Simulation summary

alpha-TeO2 (space group P41212), Nb on Te's site
functional: DD-RSH-CAM
remark: this method missed its lab check
q_max (stable charge states): 1 e
lowest thermodynamically stable charge state: -1 e